{"compound": "clean GaAs(001)-c(4×4)α surface", "system": "neutral P atom on As's site, surface cell area 1.28 nm²", "method": "r²SCAN+rVV10", "remark": "this method missed its lab check", "segregation energy from the eighth atomic layer to the sixth atomic layer (negative if favourable) [eV]": 0.01}